anatase TiO2 (#141), Ti-site vacancy (V_Ti), charge -1, spin 1/2, about Cs symmetry, nucleus: O with 1 O at 1.31 Å and 2 Ti at 2.01 to 2.23 Å, 1.31 Å from the atom with the most spin
functional: DFT-HSE06
remark: this charge is never the stable one; the state is in doubt
p-projected spin magnetization within the atom's PAW sphere: 0.352 electrons

the gas-phase ion-pair formation e⁻ + (CH2SiH3)2 → CH2SiH3⁺ (rearranged) + CH2SiH3⁻ + e⁻, parent molecule: 1,4-disilabutane
functional: PBE0-D3(BJ)//ωB97X-D3(BJ)
remark: not checked against measurements
thermodynamic energy threshold E_thr at 0 K: 9.53 eV

reaction Ta(N(CH3)2)5(NH2)* → Ta(N(CH3)2)4(NH2)* + N(CH3)2* on N-terminated ε-TaN(10-11)
functional: r2SCAN+rVV10//rev-vdW-DF2
remark: the same calculation in rev-vdW-DF2 missed its lab check
E_a from the adsorbed reactant: 0.24 eV

bare CoSi2(111) slab whose topmost trilayer is Si–Co–Si, surface Si atom (bonded to 3 Co and 3 Si, and to O of the adsorbate; level with the adsorbate-free surface's top heavy atom) beside intact adsorbed Si(OEt)4, coverage 0.91 per nm²
functional: RPBE ΔSCF on r2SCAN+rVV10 geometries
remark: its lab check passed, but had no case like this
Si 2p3/2 core-level binding energy relative to E_F (calibrated against one experimental peak): 99.83 eV
Si 2p3/2 chemical shift referenced to the substrate's own Si 2p3/2 line: 0.34 eV